First-principles data

At the r²SCAN level, hexagonal TbPtBi [P63mc] (remark: 4f levels left out) shows a calculated band gap E_g of 0.00 eV.
At the r²SCAN level, Pb4MgTi2WO12 [I4/mmm] shows a ΔH_f of -2.30 eV atom⁻¹.
At the PBE0 level, matlockite-type SrBrF [P4/nmm] shows a calculated minimum direct band gap of 7.11 eV, a crystal density of 4.66 g/cc and an E_hull (compound itself excluded from the hull) of -33 meV atom⁻¹.
At the HSE level, MgBe4CN2 [R-3m] shows a calculated band gap E_g of 2.96 eV.
According to GGA-PBE, LiTaSiO5 [Cc] has a ΔH_f of -2.74 eV atom⁻¹.
At the GGA-PBEsol level, rhombohedral MgVO3 [R-3] shows a ΔH_f of -2.56 eV atom⁻¹.
According to r²SCAN, Ba4Cd3O4S3 [R3m] has a crystal density of 5.12 g/cc, an E_hull (compound itself excluded from the hull) of 12 meV atom⁻¹ and a cohesive energy E_c of 4.26 eV atom⁻¹.
At the r²SCAN0 level, CsB2F7 [P21/m] shows a calculated minimum direct band gap of 11.46 eV, a crystal density of 2.77 g/cc and an E_hull (compound itself excluded from the hull) of -6 meV atom⁻¹.